First-principles data

Calculations on the short-circuited W(110)/Pca2_1-Hf<sub>0.5</sub>Zr<sub>0.5</sub>O<sub>2</sub>(001)/W(110) heterostructure (abrupt single-domain model, ordered alloy of 8 cation layers, bcc W coherently strained to the film, cubic fluorite as the polarization reference, full Al substitution of the terminal cations and 1/2 O vacancies per terminal cation at the top interface, polarized upward) with PBEsol with a finer k-mesh on r2SCAN+rVV10 geometries (remark: the same calculation in HSE06 missed its lab check) yield an electron injection barrier at the electrode from which the polarization points away of 1.38 eV, an n-type Schottky barrier with polarisation pointing towards the interface of 1.27 eV, a p-type SBH (polarization away from the interface) of 2.67 eV and a hole barrier Φ<sub>h</sub> at the interface with positive bound polarization charge of 2.77 eV.
Calculations on a short-circuited metal-insulator-metal stack (metal: Au(111), insulator: wurtzite GaN(0001)) (8 cation planes in the film, lattice mismatch taken up by straining the fcc gold, sharp-interface monodomain model) with RPBE on r2SCAN+rVV10 geometries (remark: the same calculation in HSE06 missed its lab check; in GaN, electron barriers came out too high and hole barriers too low) yield an electron injection barrier at the electrode from which the polarization points away of 1.54 eV, an n-type Schottky barrier with polarisation pointing towards the interface of 0.78 eV, a p-type SBH (polarization away from the interface) of 0.51 eV and a hole barrier Φ<sub>h</sub> at the interface with positive bound polarization charge of 1.26 eV.
With RPBE on r2SCAN+rVV10 geometries, we obtain for the short-circuited Ru(0001)/Pca2_1-Hf<sub>0.5</sub>Zr<sub>0.5</sub>O<sub>2</sub>(111)/Ru(0001) heterostructure (6 cation planes thick, ordered alloy, hcp Ru strained to fit the film, abrupt single-domain model, polarization counted from cubic fluorite, with Ta in place of all the outermost cations and 1/2 O added for each outermost cation at its top interface, polarized away from the top interface) (remark: the same calculation in HSE06 missed its lab check) an electron injection barrier at the electrode from which the polarization points away of 1.06 eV, an n-type Schottky barrier with polarisation pointing towards the interface of 1.85 eV, a p-type SBH (polarization away from the interface) of 3.09 eV and a hole barrier Φ<sub>h</sub> at the interface with positive bound polarization charge of 2.29 eV.
Calculations on a short-circuited Al(111)/Hf<sub>0.5</sub>Zr<sub>0.5</sub>O<sub>2</sub>(111)/Al(111) capacitor with the film in the ferroelectric Pca2_1 phase (6 cation layers, ordered cation arrangement, fcc aluminum pseudomorphic to the film, single ferroelectric domain, abrupt junctions, P relative to centrosymmetric cubic fluorite) with HSE06 band edges on the r2SCAN+rVV10 line-up (remark: this method missed its lab check) yield an electron injection barrier at the electrode from which the polarization points away of 1.43 eV, an n-type Schottky barrier with polarisation pointing towards the interface of 1.50 eV, a p-type SBH (polarization away from the interface) of 4.32 eV and a hole barrier Φ<sub>h</sub> at the interface with positive bound polarization charge of 4.24 eV.
Calculations on a shorted capacitor of tetragonal (P4mm) PbZr0.5Ti0.5O3 (001) between Al(001) electrodes (17 cation planes thick, ending in PbO, ordered alloy, fcc Al strained to fit the film, abrupt single-domain model) with r2SCAN+rVV10 (remark: the same calculation in HSE06 missed its lab check; an electrode reconstructed) yield an electron injection barrier at the electrode from which the polarization points away of 1.16 eV, an n-type Schottky barrier with polarisation pointing towards the interface of 0.45 eV, a p-type SBH (polarization away from the interface) of 1.65 eV and a hole barrier Φ<sub>h</sub> at the interface with positive bound polarization charge of 2.36 eV.
Calculations on a short-circuited WN(0001)/AlN(0001)/WN(0001) capacitor with a wurtzite film and N-terminated electrodes (idealized single-domain stack with sharp interfaces, film of 8 cation planes, its in-plane lattice imposed on WN (NiAs prototype)) with PBEsol on r2SCAN+rVV10 geometries (remark: the same calculation in HSE06 missed its lab check; an electrode reconstructed; sensitive to spin) yield an electron injection barrier at the electrode from which the polarization points away of 3.42 eV, an n-type Schottky barrier with polarisation pointing towards the interface of 3.50 eV, a p-type SBH (polarization away from the interface) of 0.81 eV and a hole barrier Φ<sub>h</sub> at the interface with positive bound polarization charge of 0.73 eV.
With LDA on r2SCAN+rVV10 geometries, we obtain for (0001)-oriented wurtzite-type GaN between Co(0001) electrodes at zero bias (8 cation planes thick, hcp Co strained to fit the film, abrupt single-domain model) (remark: the same calculation in HSE06 missed its lab check; an electrode reconstructed; in GaN, electron barriers came out too high and hole barriers too low) an electron injection barrier at the electrode from which the polarization points away of 0.64 eV, an n-type Schottky barrier with polarisation pointing towards the interface of 1.06 eV, a p-type SBH (polarization away from the interface) of 1.31 eV and a hole barrier Φ<sub>h</sub> at the interface with positive bound polarization charge of 0.89 eV.
Calculations on a shorted capacitor of wurtzite AlN (0001) between Al(111) electrodes (10 cation planes thick, fcc Al strained to fit the film, abrupt single-domain model) with HSE06 band edges on the r2SCAN+rVV10 line-up (remark: this method missed its lab check; an electrode reconstructed) yield an electron injection barrier at the electrode from which the polarization points away of 2.34 eV, an n-type Schottky barrier with polarisation pointing towards the interface of 2.43 eV, a p-type SBH (polarization away from the interface) of 3.33 eV and a hole barrier Φ<sub>h</sub> at the interface with positive bound polarization charge of 3.24 eV.
With HSE06 band edges on the r2SCAN+rVV10 line-up, we obtain for a short-circuited metal-insulator-metal stack (metal: Al(111), insulator: wurtzite Al<sub>0.67</sub>Sc<sub>0.33</sub>N(0001)) (8 cation planes thick, ordered alloy with zigzag chains of the rarer cation, fcc Al strained to fit the film, abrupt single-domain model, with 1/3 F added for each outermost cation at its top interface, polarized toward the top interface) (remark: this method missed its lab check; an electrode reconstructed) an electron injection barrier at the electrode from which the polarization points away of 1.11 eV, an n-type Schottky barrier with polarisation pointing towards the interface of 1.04 eV, a p-type SBH (polarization away from the interface) of 3.01 eV and a hole barrier Φ<sub>h</sub> at the interface with positive bound polarization charge of 3.08 eV.
With HSE06 band edges on the r2SCAN+rVV10 line-up, we obtain for a shorted capacitor of polar (Pca21) ZrO2 (001) between W-ended WN(0001) electrodes (8 cation planes thick, NiAs-type WN strained to fit the film, abrupt single-domain model, polarization counted from cubic fluorite) (remark: this method missed its lab check; the electrode is strained by up to 6.8%) an electron injection barrier at the electrode from which the polarization points away of 2.37 eV, an n-type Schottky barrier with polarisation pointing towards the interface of 2.35 eV, a p-type SBH (polarization away from the interface) of 3.20 eV and a hole barrier Φ<sub>h</sub> at the interface with positive bound polarization charge of 3.22 eV.
With PBEsol in Quantum ESPRESSO on r2SCAN+rVV10 geometries, we obtain for a hexagonal wurtzite Al<sub>0.67</sub>Sc<sub>0.33</sub>N(0001) slab between the Ta-terminated (111) surfaces of two TaN electrodes shorted together (ferroelectric: 8 cation layers, single domain, ordering: zigzag minority-cation chains, electrodes: rock-salt TaN strained to the ferroelectric, interfaces: abrupt) (remark: the same calculation in HSE06 missed its lab check; the electrode is strained by up to 5.4%; a band edge is near the Fermi level in r2SCAN+rVV10, so carriers may spill into the film) an electron injection barrier at the electrode from which the polarization points away of 0.62 eV, an n-type Schottky barrier with polarisation pointing towards the interface of -0.04 eV, a p-type SBH (polarization away from the interface) of 1.98 eV and a hole barrier Φ<sub>h</sub> at the interface with positive bound polarization charge of 2.64 eV.
Calculations on a shorted SrRuO<sub>3</sub>(001)/BaTiO<sub>3</sub>(001)/SrRuO<sub>3</sub>(001) MFM stack (tetragonal P4mm ferroelectric, SrO electrode termination) (17 cation planes thick, ending in TiO2, cubic perovskite SrRuO3 strained to fit the film, abrupt single-domain model, with Hf in place of all the outermost cations at its top interface, polarized away from the top interface) with PBEsol with a finer k-mesh on r2SCAN+rVV10 geometries (remark: the same calculation in HSE06 missed its lab check; a band edge may be pinned at the Fermi level) yield an electron injection barrier at the electrode from which the polarization points away of 0.74 eV, an n-type Schottky barrier with polarisation pointing towards the interface of 0.14 eV, a p-type SBH (polarization away from the interface) of 1.06 eV and a hole barrier Φ<sub>h</sub> at the interface with positive bound polarization charge of 1.66 eV.
Calculations on a hexagonal wurtzite Al<sub>0.75</sub>Y<sub>0.25</sub>N(0001) slab between the N-terminated (111) surfaces of two NbN electrodes shorted together (ferroelectric: 8 cation layers, single domain, ordering: zigzag minority-cation chains, electrodes: rock-salt NbN strained to the ferroelectric, interfaces: abrupt) with HSE06 band edges on the r2SCAN+rVV10 line-up (remark: this method missed its lab check; the electrode is strained by up to 7.4%; an electrode reconstructed) yield an electron injection barrier at the electrode from which the polarization points away of 2.27 eV, an n-type Schottky barrier with polarisation pointing towards the interface of 1.99 eV, a p-type SBH (polarization away from the interface) of 1.81 eV and a hole barrier Φ<sub>h</sub> at the interface with positive bound polarization charge of 2.09 eV.
Calculations on FE BaTiO<sub>3</sub> (tetragonal, P4mm, (001) orientation) between the Ir-terminated faces of two IrAl(001) electrodes shorted together (16 cation planes thick, ending in TiO2 below and BaO above, CsCl-type IrAl strained to fit the film, abrupt single-domain model, polarized toward the top interface) with r2SCAN+rVV10 (remark: the same calculation in HSE06 missed its lab check; the electrode is strained by up to 6.2%) yield an electron injection barrier at the electrode from which the polarization points away of 0.38 eV, an n-type Schottky barrier with polarisation pointing towards the interface of 0.75 eV, a p-type SBH (polarization away from the interface) of 1.85 eV and a hole barrier Φ<sub>h</sub> at the interface with positive bound polarization charge of 1.48 eV.
With RPBE on r2SCAN+rVV10 geometries, we obtain for a tetragonal P4mm PbTiO<sub>3</sub>(001) ferroelectric capacitor with Rh(001) electrodes under short-circuit boundary conditions (17 cation planes thick, ending in TiO2, fcc Rh strained to fit the film, abrupt single-domain model) (remark: the same calculation in HSE06 missed its lab check; carriers spilled into the film in r2SCAN+rVV10, so barriers and fields reflect a pinned band edge, not the interface) an electron injection barrier at the electrode from which the polarization points away of 0.54 eV, an n-type Schottky barrier with polarisation pointing towards the interface of -0.34 eV, a p-type SBH (polarization away from the interface) of 1.19 eV and a hole barrier Φ<sub>h</sub> at the interface with positive bound polarization charge of 2.07 eV.
With HSE06 band edges on the r2SCAN+rVV10 line-up, we obtain for a short-circuited Ir(001)/Hf<sub>0.5</sub>Zr<sub>0.5</sub>O<sub>2</sub>(001)/Ir(001) capacitor with the film in the ferroelectric Pca2_1 phase (8 cation layers, ordered cation arrangement, fcc iridium pseudomorphic to the film, single ferroelectric domain, abrupt junctions, P relative to centrosymmetric cubic fluorite) (remark: this method missed its lab check; the electrode is strained by up to 7.4%; an electrode reconstructed) an electron injection barrier at the electrode from which the polarization points away of 2.71 eV, an n-type Schottky barrier with polarisation pointing towards the interface of 3.19 eV, a p-type SBH (polarization away from the interface) of 3.05 eV and a hole barrier Φ<sub>h</sub> at the interface with positive bound polarization charge of 2.57 eV.
With PBEsol with a finer k-mesh on r2SCAN+rVV10 geometries, we obtain for a shorted capacitor of polar (Pca21) Hf0.5Zr0.5O2 (001) between Ti-ended TiN(111) electrodes (8 cation planes thick, ordered alloy, rock-salt TiN strained to fit the film, abrupt single-domain model, polarization counted from cubic fluorite, with 1/6 O added for each outermost cation at its top interface, polarized away from the top interface) (remark: the same calculation in HSE06 missed its lab check; the film became distorted at an interface) an electron injection barrier at the electrode from which the polarization points away of 0.65 eV, an n-type Schottky barrier with polarisation pointing towards the interface of 0.46 eV, a p-type SBH (polarization away from the interface) of 3.37 eV and a hole barrier Φ<sub>h</sub> at the interface with positive bound polarization charge of 3.56 eV.
Calculations on a short-circuited WN(0001)/Al<sub>0.67</sub>Sc<sub>0.33</sub>N(0001)/WN(0001) capacitor with a wurtzite film and W-terminated electrodes (t = 8 cation layers, ordered zigzag chains of minority cations, WN (NiAs type) strained to film, monodomain, abrupt interfaces) with r2SCAN+rVV10 (remark: the same calculation in HSE06 missed its lab check) yield an electron injection barrier at the electrode from which the polarization points away of 0.60 eV, an n-type Schottky barrier with polarisation pointing towards the interface of 1.54 eV, a p-type SBH (polarization away from the interface) of 2.75 eV and a hole barrier Φ<sub>h</sub> at the interface with positive bound polarization charge of 1.81 eV.
With PBEsol on r2SCAN+rVV10 geometries, we obtain for a hexagonal wurtzite Al<sub>0.67</sub>Sc<sub>0.33</sub>N(0001) slab between the Ti-terminated (111) surfaces of two TiN electrodes shorted together (ferroelectric: 12 cation layers, single domain, ordering: zigzag minority-cation chains, electrodes: rock-salt TiN strained to the ferroelectric, interfaces: abrupt) (remark: the same calculation in HSE06 missed its lab check; the electrode is strained by up to 5.6%) an electron injection barrier at the electrode from which the polarization points away of 0.52 eV, an n-type Schottky barrier with polarisation pointing towards the interface of 1.47 eV, a p-type SBH (polarization away from the interface) of 2.36 eV and a hole barrier Φ<sub>h</sub> at the interface with positive bound polarization charge of 1.41 eV.
Calculations on a shorted capacitor of polar (Pca21) Hf0.5Zr0.5O2 (001) between NbN(001) electrodes (8 cation planes thick, ordered alloy, rock-salt NbN strained to fit the film, abrupt single-domain model, polarization counted from cubic fluorite) with LDA on r2SCAN+rVV10 geometries (remark: the same calculation in HSE06 missed its lab check; the electrode is strained by up to 6.6%; the film became distorted at an interface) yield an electron injection barrier at the electrode from which the polarization points away of 1.79 eV, an n-type Schottky barrier with polarisation pointing towards the interface of 1.06 eV, a p-type SBH (polarization away from the interface) of 2.19 eV and a hole barrier Φ<sub>h</sub> at the interface with positive bound polarization charge of 2.92 eV.
With r2SCAN+rVV10, we obtain for a short-circuited MoN(0001)/Hf<sub>0.5</sub>Zr<sub>0.5</sub>O<sub>2</sub>(111)/MoN(0001) capacitor with a polar Pca2_1 film and Mo-terminated electrodes (film thickness 6 cation planes, chemically ordered alloy, NiAs-structured MoN strained in-plane to match the film, atomically sharp interfaces, single-domain state, P measured from cubic fluorite) (remark: the same calculation in HSE06 missed its lab check; the electrode is strained by up to 5.4%) an electron injection barrier at the electrode from which the polarization points away of 1.42 eV, an n-type Schottky barrier with polarisation pointing towards the interface of 1.15 eV, a p-type SBH (polarization away from the interface) of 3.17 eV and a hole barrier Φ<sub>h</sub> at the interface with positive bound polarization charge of 3.43 eV.
With LDA on r2SCAN+rVV10 geometries, we obtain for a shorted capacitor of polar (Pca21) Hf0.5Zr0.5O2 (001) between Mo(110) electrodes (8 cation planes thick, ordered alloy, bcc Mo strained to fit the film, abrupt single-domain model, polarization counted from cubic fluorite, with 1 O added for each outermost cation at its top interface, polarized toward the top interface) (remark: the same calculation in HSE06 missed its lab check) an electron injection barrier at the electrode from which the polarization points away of 1.28 eV, an n-type Schottky barrier with polarisation pointing towards the interface of 1.28 eV, a p-type SBH (polarization away from the interface) of 2.71 eV and a hole barrier Φ<sub>h</sub> at the interface with positive bound polarization charge of 2.71 eV.
With RPBE on r2SCAN+rVV10 geometries, we obtain for a short-circuited ZrN(111)/ZrO<sub>2</sub>(001)/ZrN(111) capacitor with a polar Pca2_1 film and Zr-terminated electrodes (t<sub>FE</sub> = 8 cation layers, B1-ZrN strained to the FE lattice, abrupt monodomain model, P vs. cubic fluorite) (remark: the same calculation in HSE06 missed its lab check; the electrode is strained by up to 6.2%; a band edge is near the Fermi level in r2SCAN+rVV10, so carriers may spill into the film) an electron injection barrier at the electrode from which the polarization points away of 0.57 eV, an n-type Schottky barrier with polarisation pointing towards the interface of 0.26 eV, a p-type SBH (polarization away from the interface) of 3.37 eV and a hole barrier Φ<sub>h</sub> at the interface with positive bound polarization charge of 3.69 eV.
Calculations on a shorted capacitor of wurtzite Zn0.67Mg0.33O (0001) between N-ended NbN(111) electrodes (8 cation planes thick, ordered alloy with zigzag chains of the rarer cation, rock-salt NbN strained to fit the film, abrupt single-domain model) with HSE06 band edges on the r2SCAN+rVV10 line-up (remark: this method missed its lab check; an electrode reconstructed; a band edge is near the Fermi level in r2SCAN+rVV10, so carriers may spill into the film) yield an electron injection barrier at the electrode from which the polarization points away of 0.46 eV, an n-type Schottky barrier with polarisation pointing towards the interface of 0.67 eV, a p-type SBH (polarization away from the interface) of 3.00 eV and a hole barrier Φ<sub>h</sub> at the interface with positive bound polarization charge of 2.79 eV.